Calculated properties

crystal, symmetry, case, theory, result
Y₂GaAl₄Si, Amm2, -0.75% biaxial strain in the (001) plane, LDA, electronic density of states near the Fermi level (within about 0.2 eV) 0.241 states/eV per atom
InSeBr, P2₁/m, -, PBEsol+D3(BJ), harmonic mean of the directional hole effective masses 1.070 m_0
ZrFeCoGa, F-43m, -, LDA, average volume per atom 13 A^3/atom
Cd₃SnS₃Se, P4/mmm, -, SOGGA, computed bandgap 0.0 eV